Relaxed structures from a DFT study of these cases:
- a Ge dangling bond (backed by two Si and one Ge) with added F near the interface of SiO2 on relaxed Si0.75Ge0.25(001)
- a Ge dangling bond (backed by two Si and one Ge) near the interface of SiO2 on relaxed Si0.75Ge0.25(001)

They can include metastable forms and reference structures, such as a clean host or a free molecule. Learned potentials proposed many of the starting structures, and made any amorphous part.

A periodic cell (FGe24H4O72Si112, charge +1), relaxed in HSE06:
213
Lattice="10.9898 0 0 0 10.9898 0 0.0872 0.6446 30.3031" pbc="T T T"
H 2.714 8.361 0.041
O 10.594 5.304 0.178
O 10.888 0.388 0.324
O 5.257 9.145 0.447
O 3.501 10.98 0.382
Ge 6.59 1.221 0.534
Ge 1.699 7.338 0.535
Si 4.657 4.726 0.703
Si 6.537 6.277 0.721
Si 0.928 1.562 0.808
Si 9.843 10.207 0.785
Si 9.47 4.394 0.907
Si 5.75 8.245 1.722
Si 2.714 0.442 1.774
Si 5.562 2.922 1.917
Si 2.846 5.723 1.883
Si 0.089 8.518 1.918
Si 8.181 0.223 2.047
Si 10.802 2.99 2.18
Si 8.164 5.686 2.267
Si 4.183 7.123 3.223
Si 1.516 9.874 3.2
Si 4.125 1.631 3.256
Si 1.422 4.355 3.254
Si 9.652 7.18 3.303
Si 6.922 9.683 3.269
Si 6.875 4.174 3.447
Si 9.502 1.575 3.47
Ge 5.48 0.133 4.593
Si 2.78 2.992 4.641
Ge 0.019 5.723 4.634
Si 2.847 8.524 4.588
Ge 0.047 0.165 4.651
Ge 5.467 5.665 4.673
Si 8.315 8.474 4.72
Si 8.219 2.924 4.848
Ge 1.412 7.195 5.971
Ge 6.839 1.508 6.129
Ge 1.436 1.6 6.055
Si 4.092 4.31 6.093
Si 9.611 4.353 6.059
Ge 6.916 7.06 6.062
Si 4.141 9.804 6.072
Si 9.658 9.822 6.099
Si 2.765 5.804 7.341
Si 10.944 2.941 7.373
Si 5.518 8.445 7.435
Si 2.792 0.175 7.455
Si 8.296 0.171 7.476
Si 5.479 2.95 7.476
Si 8.277 5.686 7.465
Si 0.026 8.472 7.457
Si 1.107 4.62 8.484
Si 4.223 1.476 8.822
Si 9.65 1.578 8.814
Si 6.93 4.273 8.802
Si 4.14 7.074 8.792
Si 9.59 7.127 8.793
Si 1.443 9.784 8.817
Si 6.938 9.764 8.797
F 2.213 3.745 9.527
Si 8.31 2.932 10.179
Ge 5.517 5.646 10.158
Ge 10.912 5.733 10.19
Si 2.821 8.432 10.187
Si 8.265 8.454 10.19
Ge 5.599 11.112 10.226
Ge 0.056 11.161 10.19
Si 3.136 2.63 10.516
Ge 6.996 1.565 11.635
Si 9.65 4.247 11.594
Ge 1.47 7.003 11.573
Ge 6.917 7.043 11.589
Si 4.189 9.749 11.597
Si 9.655 9.762 11.562
Ge 1.452 1.5 11.711
Si 4.287 4.273 11.699
Si 8.302 5.631 12.941
Si 11.002 8.365 12.889
Si 0.068 2.966 13.019
Si 5.655 2.969 13.048
Si 2.806 5.571 12.996
Si 5.521 8.394 12.992
Si 2.899 11.104 13.014
Si 8.37 11.128 12.983
Si 1.402 9.722 14.173
Si 4.29 1.565 14.324
Si 9.687 1.577 14.337
Si 4.102 7.017 14.319
Si 9.676 6.961 14.281
Si 6.995 9.719 14.29
Si 1.463 4.251 14.448
Si 6.95 4.393 14.413
Si 2.668 8.374 15.592
Si 8.363 8.353 15.642
Ge 0.108 11.117 15.629
Si 2.853 2.802 15.746
Si 8.345 2.997 15.665
Ge 5.712 11.143 15.676
Ge 0.073 5.704 15.817
Ge 5.495 5.787 15.799
Ge 3.775 10.116 16.711
Si 2.042 0.798 16.837
Si 10.137 9.326 16.845
Si 7.135 1.566 17.018
Si 0.89 7.68 16.979
Si 4.219 4.214 17.081
Si 6.92 7.228 17.143
Ge 9.802 4.103 17.212
H 10.826 3.05 17.65
O 8.371 0.948 17.922
O 7.577 6.083 18.079
O 3.282 5.06 18.168
O 6.347 8.363 18.184
H 3.96 9.718 18.164
Si 5.477 2.605 18.275
O 9.742 9.755 18.387
O 1.861 0.668 18.493
O 1.105 7.577 18.622
O 4.352 1.475 18.662
Si 8.751 5.388 18.94
Si 8.853 10.917 19.077
O 0.88 5.096 19.303
Si 2.915 1.498 19.407
O 2.261 2.952 19.358
Si 2.376 4.527 19.406
O 9.763 6.553 19.454
O 6.077 3.128 19.679
Si 0.373 6.587 19.674
Si 6.475 9.039 19.655
O 7.494 10.282 19.674
O 9.73 0.694 20.21
O 8.068 4.705 20.242
O 5.018 9.566 20.154
Si 6.617 4.192 20.748
O 2.983 4.913 20.835
O 5.54 5.388 20.849
O 6.997 7.974 20.767
O 3.155 1.068 20.928
O 3.808 7.375 20.878
O 0.763 6.902 21.197
Si 4.117 5.884 21.411
Si 4.204 8.858 21.374
Si 10.283 11.314 21.694
O 2.887 9.661 21.82
O 0.88 0.489 21.936
O 9.963 9.748 21.878
O 6.771 3.431 22.148
Si 2.459 11.202 22.102
Si 6.738 8.03 22.372
O 5.272 8.698 22.6
O 9.491 1.173 22.807
Si 0.437 6.65 22.755
O 4.03 5.845 23.015
O 6.838 6.541 22.955
O 10.927 5.162 23.142
O 10.124 7.505 23.117
O 7.834 8.921 23.126
Si 9.44 8.938 23.16
O 3.003 0.6 23.567
O 1.75 7.001 23.636
Si 6.367 3.077 23.666
O 5.019 2.214 23.751
Si 9.089 1.851 24.215
Si 3.094 6.329 24.244
O 7.519 2.149 24.273
O 9.916 3.2 24.385
Si 10.033 4.787 24.443
Si 7.036 5.87 24.413
O 6.219 4.473 24.479
O 8.595 5.511 24.546
O 9.877 9.561 24.545
Si 3.943 1.389 24.62
O 2.769 5.039 25.138
O 3.892 7.4 25.151
O 3.03 2.453 25.411
O 9.403 0.93 25.492
O 6.481 6.932 25.512
O 4.639 11.423 25.738
O 10.811 5.205 25.789
Si 10.066 10.498 25.801
O 0.668 10.64 26.02
Si 3.138 3.865 26.164
Si 5.12 7.52 26.203
O 5.214 9.059 26.693
O 4.576 4.067 26.872
Si 4.483 10.464 27.044
O 9.389 9.841 27.117
O 2.903 10.255 27.322
O 2.122 3.878 27.392
Si 10.542 5.123 27.366
Si 1.424 10.849 27.427
O 4.853 6.607 27.511
O 9.049 5.645 27.723
O 1.338 1.416 27.786
O 10.678 3.597 27.934
Si 5.11 5.084 28
O 0.633 6.123 28.062
Si 1.145 2.938 28.233
O 6.672 4.707 28.153
O 5.061 11.091 28.443
O 0.606 10.011 28.546
Si 10.036 9.54 28.559
Si 7.921 5.437 28.85
O 10.062 7.992 28.965
O 4.395 4.94 29.448
Si 0.275 6.981 29.386
O 7.355 6.819 29.524
H 7.403 2.406 29.616
O 9.221 10.333 29.704
O 1.508 3.035 29.798
O 8.542 4.498 30.035
Si 5.053 11.235 30.075

A periodic cell (FGe24H4O72Si112, net moment 1 μB), relaxed in HSE06:
213
Lattice="10.9898 0 0 0 10.9898 0 0.0872 0.6446 30.3031" pbc="T T T"
H 2.705 8.323 0.042
O 10.573 5.278 0.154
O 10.893 0.351 0.313
O 5.272 9.103 0.427
O 3.495 10.926 0.396
Ge 6.585 1.192 0.543
Ge 1.695 7.301 0.548
Si 4.662 4.692 0.702
Si 6.546 6.241 0.732
Si 0.935 1.517 0.82
Si 9.846 10.174 0.785
Si 9.474 4.357 0.909
Si 5.748 8.21 1.721
Si 2.71 0.385 1.796
Si 5.556 2.889 1.927
Si 2.844 5.671 1.879
Si 0.081 8.48 1.926
Si 8.182 0.188 2.043
Si 10.807 2.953 2.179
Si 8.171 5.643 2.277
Si 4.183 7.071 3.21
Si 1.512 9.812 3.225
Si 4.117 1.595 3.261
Si 1.421 4.317 3.264
Si 9.658 7.137 3.322
Si 6.921 9.649 3.267
Si 9.501 1.537 3.466
Si 6.879 4.133 3.457
Si 2.83 8.417 4.596
Ge 5.475 11.083 4.589
Ge 0.041 0.13 4.654
Si 2.773 2.953 4.652
Ge 5.474 5.635 4.676
Ge 0.019 5.676 4.662
Si 8.313 8.442 4.724
Si 8.229 2.885 4.853
Ge 1.434 7.084 6.045
Si 4.133 9.72 6.023
Ge 6.839 1.471 6.122
Ge 1.412 1.569 6.062
Si 4.1 4.283 6.089
Si 9.618 4.296 6.085
Ge 6.922 7.031 6.076
Si 9.658 9.781 6.11
Si 10.988 2.939 7.425
Si 2.777 5.679 7.443
Si 5.518 8.429 7.429
Si 2.781 11.082 7.371
Si 5.468 2.912 7.454
Si 8.282 5.648 7.47
Si 0.027 8.416 7.465
Si 8.288 11.135 7.477
Si 4.128 1.447 8.707
Si 1.347 4.33 8.734
Si 9.644 1.563 8.8
Si 6.906 4.254 8.803
Si 4.138 7.073 8.788
Si 9.624 7.055 8.817
Si 1.423 9.776 8.802
Si 6.91 9.77 8.809
Si 2.311 2.475 9.691
Ge 5.558 5.715 10.147
Si 8.311 2.937 10.17
Ge 10.997 5.656 10.185
Si 2.811 8.441 10.174
Si 8.262 8.429 10.166
Ge 10.969 11.106 10.178
Ge 5.535 11.178 10.183
F 3.609 3.332 10.979
Ge 1.345 1.514 11.614
Ge 6.952 1.609 11.613
Si 9.636 4.276 11.592
Ge 1.446 7.039 11.572
Ge 6.926 7.09 11.599
Si 9.593 9.744 11.551
Si 4.168 9.793 11.568
Si 4.41 4.527 11.832
Si 8.304 5.673 12.941
Si 10.986 8.409 12.884
Si 2.868 11.203 12.927
Si 0.043 2.98 12.991
Si 2.79 5.683 13.042
Si 5.506 8.449 12.975
Si 8.335 11.162 12.956
Si 5.692 3.054 13.083
Si 1.402 9.8 14.128
Si 4.264 1.637 14.283
Si 9.669 1.607 14.321
Si 9.677 7.002 14.282
Si 6.977 9.763 14.279
Si 1.449 4.28 14.423
Si 4.103 7.103 14.351
Si 6.981 4.451 14.45
Si 8.349 8.394 15.633
Si 2.654 8.462 15.584
Ge 0.097 11.155 15.611
Ge 5.686 11.203 15.638
Si 2.838 2.852 15.736
Si 8.36 3.031 15.681
Ge 0.073 5.736 15.809
Ge 5.491 5.838 15.81
Ge 3.763 10.192 16.707
Si 2.021 0.854 16.828
Si 10.129 9.361 16.828
Si 7.119 1.6 17.003
Si 0.884 7.721 16.966
Si 4.21 4.254 17.075
Si 6.923 7.265 17.145
Ge 9.817 4.137 17.221
H 10.845 3.097 17.682
O 8.338 0.967 17.928
O 7.588 6.13 18.092
O 3.284 5.081 18.19
O 6.345 8.399 18.191
H 3.963 9.795 18.16
Si 5.469 2.643 18.261
O 9.735 9.785 18.377
O 1.84 0.715 18.489
O 1.1 7.618 18.616
O 4.337 1.526 18.67
Si 8.759 5.423 18.944
Si 8.844 10.941 19.071
O 0.884 5.139 19.319
Si 2.898 1.531 19.407
O 2.238 2.982 19.395
Si 2.372 4.555 19.421
O 9.765 6.588 19.476
O 6.084 3.159 19.665
Si 0.376 6.632 19.675
Si 6.476 9.062 19.662
O 7.501 10.299 19.699
O 9.731 0.714 20.204
O 8.073 4.737 20.247
O 5.021 9.589 20.17
Si 6.625 4.209 20.743
O 6.992 7.988 20.771
O 3.146 1.076 20.922
O 2.98 4.936 20.855
O 5.543 5.399 20.866
O 3.817 7.39 20.892
O 0.772 6.948 21.201
Si 4.121 5.899 21.424
Si 4.21 8.874 21.384
Si 10.281 11.318 21.682
O 2.889 9.671 21.83
O 0.876 0.494 21.942
O 9.963 9.749 21.858
O 6.78 3.431 22.137
Si 2.457 11.213 22.1
Si 6.741 8.043 22.374
O 5.276 8.711 22.613
O 9.483 1.162 22.803
Si 0.45 6.676 22.756
O 4.037 5.857 23.03
O 6.85 6.554 22.956
O 10.943 5.186 23.14
O 10.135 7.525 23.132
O 7.839 8.934 23.126
Si 9.444 8.955 23.151
O 3.006 0.614 23.564
O 1.761 7.021 23.644
O 5.03 2.217 23.749
Si 6.377 3.081 23.657
Si 9.096 1.856 24.206
O 7.526 2.152 24.271
O 9.922 3.209 24.341
Si 3.098 6.338 24.258
Si 10.046 4.794 24.435
Si 7.05 5.876 24.41
O 6.235 4.478 24.468
O 8.61 5.52 24.541
O 9.88 9.601 24.526
Si 3.95 1.396 24.62
O 2.758 5.049 25.148
O 3.901 7.401 25.169
O 3.038 2.466 25.401
O 9.423 0.955 25.495
O 6.494 6.932 25.512
O 4.641 11.428 25.739
O 10.821 5.178 25.79
Si 10.077 10.516 25.797
O 0.681 10.644 26.008
Si 3.146 3.872 26.167
Si 5.137 7.52 26.213
O 5.239 9.063 26.686
O 4.593 4.083 26.847
Si 4.491 10.46 27.044
O 9.401 9.846 27.104
O 2.913 10.223 27.298
O 2.152 3.865 27.411
Si 10.559 5.094 27.371
Si 1.44 10.833 27.418
O 4.879 6.608 27.521
O 9.065 5.608 27.727
O 1.381 1.401 27.775
O 10.707 3.565 27.931
Si 5.13 5.077 27.998
O 6.689 4.689 28.136
O 0.65 6.096 28.059
Si 1.175 2.915 28.245
O 5.052 11.083 28.446
Si 10.048 9.524 28.547
O 0.617 9.998 28.529
Si 7.935 5.404 28.857
O 10.079 7.97 28.922
O 4.413 4.913 29.438
Si 0.28 6.958 29.382
O 7.369 6.784 29.53
H 7.378 2.367 29.608
O 9.231 10.302 29.696
O 1.528 2.993 29.81
O 8.545 4.454 30.035
Si 5.051 11.204 30.087

A periodic cell (FGe24H4O72Si112, charge -1), relaxed in HSE06:
213
Lattice="10.9898 0 0 0 10.9898 0 0.0872 0.6446 30.3031" pbc="T T T"
H 2.709 8.33 0.042
O 10.591 5.267 0.14
O 10.907 0.354 0.322
O 5.288 9.107 0.428
O 3.508 10.931 0.395
Ge 6.6 1.197 0.556
Ge 1.706 7.308 0.566
Si 4.68 4.705 0.723
Si 6.56 6.253 0.747
Si 0.951 1.521 0.825
Si 9.859 10.181 0.811
Si 9.487 4.362 0.911
Si 5.759 8.223 1.735
Si 2.728 0.395 1.802
Si 5.577 2.898 1.942
Si 2.862 5.689 1.901
Si 0.096 8.489 1.949
Si 8.196 0.198 2.066
Si 10.826 2.962 2.179
Si 8.193 5.652 2.279
Si 4.197 7.1 3.232
Si 1.531 9.83 3.239
Si 4.134 1.599 3.27
Si 1.432 4.327 3.275
Si 9.67 7.142 3.338
Si 6.931 9.655 3.281
Si 9.528 1.551 3.479
Si 6.907 4.144 3.471
Ge 5.501 0.111 4.608
Si 2.848 8.456 4.629
Ge 0.059 0.139 4.676
Si 2.788 2.96 4.657
Ge 5.482 5.638 4.68
Ge 0.045 5.697 4.679
Si 8.32 8.443 4.739
Si 8.266 2.899 4.872
Ge 6.871 1.487 6.133
Ge 1.432 1.579 6.085
Si 4.108 4.286 6.092
Si 9.657 4.314 6.112
Ge 6.926 7.03 6.089
Ge 1.46 7.106 6.063
Si 4.152 9.769 6.065
Si 9.67 9.783 6.122
Si 5.522 8.433 7.448
Si 2.795 11.115 7.44
Si 5.482 2.894 7.472
Si 10.992 2.933 7.457
Si 2.759 5.671 7.464
Si 8.299 5.655 7.489
Si 0.04 8.429 7.476
Si 8.304 11.133 7.485
Si 4.144 1.468 8.808
Si 9.652 1.551 8.82
Si 1.332 4.305 8.798
Si 6.923 4.264 8.815
Si 4.15 7.07 8.803
Si 9.632 7.072 8.822
Si 1.425 9.781 8.828
Si 6.93 9.76 8.807
F 4.003 4.148 8.909
Si 2.939 3.092 10.031
Si 8.316 2.934 10.178
Ge 10.962 5.65 10.197
Ge 5.54 5.685 10.207
Si 2.816 8.434 10.186
Si 8.297 8.456 10.18
Ge 5.545 11.125 10.197
Ge 0.085 11.205 10.221
Ge 1.549 1.703 11.536
Si 9.65 9.803 11.542
Ge 6.941 1.589 11.604
Si 4.165 4.316 11.646
Si 9.631 4.261 11.618
Ge 1.437 7.021 11.576
Ge 6.936 7.092 11.597
Si 4.162 9.776 11.597
Si 8.283 5.659 12.946
Si 10.979 8.404 12.877
Si 2.848 11.207 12.922
Si 0.07 2.958 12.98
Si 5.56 3.008 12.982
Si 2.783 5.62 13.01
Si 5.507 8.427 12.986
Si 8.335 11.161 12.956
Si 1.388 9.795 14.118
Si 4.254 1.593 14.295
Si 9.668 1.604 14.306
Si 9.663 6.992 14.275
Si 4.08 7.062 14.319
Si 6.974 9.753 14.28
Si 1.43 4.275 14.426
Si 6.888 4.407 14.366
Si 8.302 3.018 15.623
Si 2.641 8.438 15.558
Si 8.343 8.383 15.631
Ge 0.084 11.148 15.607
Si 2.825 2.836 15.73
Ge 5.684 11.179 15.653
Ge 0.063 5.735 15.802
Ge 5.469 5.815 15.786
Ge 3.749 10.16 16.698
Si 2.014 0.835 16.822
Si 10.123 9.354 16.825
Si 7.112 1.59 16.997
Si 0.874 7.711 16.957
Si 4.196 4.239 17.065
Si 6.9 7.252 17.125
Ge 9.759 4.139 17.166
H 10.77 3.085 17.64
O 8.334 0.981 17.941
O 7.548 6.131 18.105
Si 5.461 2.635 18.247
O 3.276 5.06 18.198
O 6.321 8.391 18.175
H 3.928 9.758 18.154
O 9.73 9.784 18.378
O 1.836 0.699 18.49
O 1.091 7.599 18.614
O 4.334 1.512 18.665
Si 8.735 5.408 18.917
Si 8.836 10.937 19.066
O 0.87 5.115 19.322
Si 2.898 1.514 19.399
O 2.232 2.963 19.419
Si 2.361 4.536 19.422
O 9.75 6.566 19.46
Si 6.464 9.052 19.642
O 6.062 3.145 19.666
Si 0.359 6.61 19.66
O 7.493 10.286 19.691
O 9.718 0.699 20.216
O 8.062 4.721 20.233
O 5.014 9.583 20.169
Si 6.616 4.197 20.73
O 6.978 7.975 20.754
O 3.155 1.055 20.917
O 2.963 4.931 20.859
O 5.534 5.387 20.868
O 3.807 7.382 20.888
O 0.745 6.933 21.192
Si 4.112 5.89 21.417
Si 4.204 8.865 21.379
Si 10.285 11.315 21.687
O 2.886 9.66 21.84
O 0.88 0.497 21.943
O 9.981 9.747 21.885
O 6.784 3.426 22.131
Si 2.461 11.207 22.098
Si 6.735 8.032 22.355
O 5.272 8.697 22.608
Si 0.438 6.664 22.748
O 9.494 1.162 22.814
O 6.854 6.546 22.948
O 4.036 5.855 23.026
O 10.928 5.176 23.14
O 10.131 7.517 23.145
O 7.833 8.927 23.104
Si 9.437 8.946 23.161
O 3.008 0.611 23.564
Si 6.38 3.077 23.647
O 1.753 7.005 23.633
O 5.038 2.204 23.74
Si 9.101 1.854 24.215
O 7.532 2.158 24.272
Si 3.094 6.335 24.25
O 9.929 3.205 24.366
Si 10.04 4.792 24.443
Si 7.04 5.871 24.403
O 6.224 4.473 24.46
O 8.597 5.508 24.547
Si 3.956 1.392 24.617
O 9.832 9.576 24.555
O 2.765 5.047 25.147
O 3.888 7.404 25.163
O 3.054 2.469 25.399
O 9.42 0.947 25.502
O 6.479 6.93 25.501
O 4.649 11.429 25.738
O 10.817 5.196 25.791
Si 10.061 10.504 25.811
O 0.669 10.617 26.005
Si 3.154 3.873 26.17
Si 5.125 7.52 26.207
O 5.229 9.063 26.68
O 4.595 4.086 26.862
Si 4.493 10.465 27.047
O 9.393 9.854 27.131
O 2.91 10.244 27.292
O 2.149 3.864 27.403
Si 10.561 5.117 27.376
Si 1.431 10.837 27.411
O 4.87 6.611 27.516
O 1.348 1.409 27.741
O 9.067 5.63 27.73
O 10.705 3.587 27.933
Si 5.133 5.087 28.01
O 6.696 4.708 28.133
O 0.658 6.118 28.051
Si 1.167 2.919 28.239
O 5.059 11.082 28.448
O 0.621 10.008 28.533
Si 10.052 9.532 28.57
Si 7.939 5.422 28.865
O 10.09 7.977 28.937
Si 0.297 6.967 29.39
O 4.425 4.929 29.452
O 7.37 6.8 29.534
H 7.395 2.365 29.617
O 9.24 10.308 29.72
O 1.538 2.979 29.797
O 8.551 4.467 30.035
Si 5.066 11.208 30.095

A periodic cell (FGe24H4O72Si112, net moment 1 μB), relaxed in HSE06:
213
Lattice="10.9898 0 0 0 10.9898 0 0.0872 0.6446 30.3031" pbc="T T T"
H 2.707 8.33 0.051
O 10.584 5.274 0.157
O 10.899 0.351 0.325
O 5.276 9.105 0.432
O 3.499 10.928 0.396
Ge 6.591 1.191 0.55
Ge 1.699 7.305 0.557
Si 4.67 4.697 0.715
Si 6.55 6.245 0.741
Si 0.94 1.521 0.824
Si 9.851 10.176 0.799
Si 9.478 4.359 0.91
Si 5.75 8.214 1.729
Si 2.718 0.391 1.798
Si 5.568 2.891 1.936
Si 2.85 5.683 1.894
Si 0.087 8.483 1.94
Si 8.186 0.191 2.057
Si 10.812 2.957 2.183
Si 8.179 5.645 2.28
Si 4.186 7.088 3.228
Si 1.519 9.821 3.234
Si 4.125 1.594 3.265
Si 1.424 4.32 3.27
Si 9.66 7.136 3.33
Si 6.925 9.646 3.275
Si 9.512 1.542 3.477
Si 6.894 4.137 3.47
Ge 5.487 0.098 4.596
Si 2.839 8.446 4.622
Ge 0.048 0.132 4.668
Si 2.781 2.954 4.651
Ge 5.47 5.631 4.679
Ge 0.032 5.687 4.67
Si 8.312 8.436 4.734
Si 8.25 2.893 4.872
Ge 6.861 1.462 6.125
Ge 1.424 1.571 6.073
Si 4.098 4.275 6.091
Si 9.646 4.308 6.109
Ge 6.919 7.021 6.083
Ge 1.44 7.098 6.053
Si 4.146 9.754 6.059
Si 9.662 9.776 6.114
Si 10.982 2.918 7.445
Si 5.517 8.423 7.444
Si 2.781 11.101 7.425
Si 5.483 2.881 7.463
Si 8.289 5.65 7.486
Si 2.745 5.672 7.454
Si 0.027 8.421 7.47
Si 8.295 11.12 7.48
Si 4.144 1.421 8.804
Si 9.636 1.55 8.808
Si 1.294 4.301 8.797
Si 6.918 4.257 8.815
Si 4.146 7.059 8.802
Si 9.622 7.069 8.817
Si 6.926 9.747 8.803
Si 1.426 9.762 8.816
F 3.993 4.13 8.938
Si 3.004 3.149 9.979
Si 8.313 2.931 10.177
Ge 5.547 5.687 10.215
Ge 10.954 5.661 10.201
Si 2.816 8.427 10.185
Si 8.294 8.452 10.178
Ge 5.558 11.116 10.204
Ge 0.071 11.188 10.184
Si 9.646 9.799 11.548
Ge 1.484 1.626 11.595
Ge 6.945 1.59 11.608
Si 9.62 4.271 11.611
Ge 1.441 7.019 11.578
Ge 6.941 7.093 11.605
Si 4.176 9.759 11.591
Si 4.171 4.319 11.684
Si 10.986 8.408 12.876
Si 2.901 11.204 12.933
Si 0.069 3.003 12.989
Si 5.58 3.01 12.997
Si 2.784 5.633 13.024
Si 8.289 5.666 12.954
Si 5.517 8.427 12.994
Si 8.343 11.167 12.957
Si 1.387 9.807 14.115
Si 4.273 1.606 14.313
Si 9.678 1.604 14.308
Si 9.672 6.996 14.282
Si 4.091 7.068 14.328
Si 6.984 9.756 14.284
Si 1.444 4.288 14.445
Si 6.898 4.418 14.378
Si 8.321 3.031 15.628
Si 8.35 8.387 15.636
Si 2.652 8.453 15.555
Ge 0.098 11.159 15.612
Si 2.836 2.841 15.741
Ge 5.697 11.182 15.662
Ge 0.066 5.742 15.815
Ge 5.479 5.822 15.797
Ge 3.762 10.165 16.706
Si 2.029 0.841 16.832
Si 10.128 9.362 16.827
Si 7.127 1.598 16.998
Si 0.882 7.722 16.961
Si 4.207 4.247 17.074
Si 6.91 7.257 17.136
Ge 9.772 4.142 17.185
H 10.791 3.085 17.632
O 8.351 0.986 17.93
O 7.561 6.126 18.097
O 3.285 5.079 18.189
O 6.334 8.395 18.181
H 3.944 9.752 18.157
Si 5.472 2.639 18.256
O 9.74 9.795 18.374
O 1.85 0.703 18.493
O 1.102 7.61 18.611
O 4.347 1.514 18.666
Si 8.743 5.417 18.932
Si 8.845 10.947 19.068
O 0.879 5.125 19.304
Si 2.909 1.524 19.406
O 2.249 2.975 19.39
Si 2.37 4.549 19.416
O 9.761 6.579 19.451
O 6.086 3.155 19.661
Si 0.371 6.618 19.661
Si 6.472 9.061 19.651
O 7.497 10.3 19.68
O 9.726 0.712 20.211
O 8.069 4.736 20.245
O 5.019 9.588 20.165
Si 6.621 4.207 20.739
O 6.993 7.991 20.762
O 3.155 1.075 20.924
O 2.97 4.938 20.852
O 5.536 5.395 20.861
O 3.813 7.39 20.889
O 0.759 6.928 21.19
Si 4.115 5.897 21.42
Si 4.209 8.874 21.381
Si 10.285 11.322 21.687
O 2.89 9.671 21.83
O 0.88 0.5 21.937
O 9.972 9.754 21.871
O 6.776 3.431 22.134
Si 2.461 11.215 22.1
Si 6.742 8.043 22.367
O 5.277 8.711 22.607
Si 0.44 6.662 22.748
O 9.491 1.17 22.808
O 4.035 5.855 23.026
O 6.85 6.554 22.951
O 10.93 5.174 23.139
O 10.128 7.516 23.12
O 7.84 8.935 23.119
Si 9.445 8.95 23.155
O 3.005 0.613 23.567
O 1.753 7.007 23.634
O 5.027 2.217 23.748
Si 6.373 3.082 23.654
Si 9.093 1.855 24.213
O 7.524 2.156 24.267
Si 3.093 6.333 24.253
O 9.92 3.205 24.371
Si 10.04 4.792 24.442
Si 7.043 5.877 24.405
O 6.227 4.479 24.464
O 8.602 5.517 24.543
O 9.876 9.576 24.54
Si 3.95 1.395 24.622
O 2.761 5.043 25.145
O 3.89 7.4 25.165
O 3.04 2.462 25.409
O 9.406 0.938 25.494
O 6.483 6.933 25.506
O 4.645 11.428 25.739
O 10.817 5.194 25.791
Si 10.068 10.505 25.802
O 0.671 10.644 26.011
Si 3.147 3.871 26.17
Si 5.127 7.519 26.209
O 5.228 9.062 26.684
O 4.591 4.082 26.858
Si 4.489 10.462 27.044
O 9.396 9.842 27.116
O 2.909 10.237 27.297
O 2.147 3.868 27.41
Si 10.557 5.108 27.373
Si 1.434 10.839 27.419
O 4.871 6.608 27.519
O 9.063 5.622 27.73
O 1.365 1.407 27.773
O 10.702 3.579 27.933
Si 5.127 5.082 28.004
O 6.689 4.698 28.139
O 0.651 6.107 28.06
Si 1.167 2.922 28.245
O 5.054 11.08 28.448
O 0.617 10.002 28.534
Si 10.048 9.527 28.559
Si 7.934 5.414 28.86
O 10.08 7.974 28.941
O 4.417 4.922 29.449
Si 0.285 6.961 29.389
O 7.367 6.792 29.537
H 7.392 2.369 29.62
O 9.234 10.307 29.708
O 1.525 2.995 29.809
O 8.546 4.462 30.036
Si 5.055 11.204 30.089
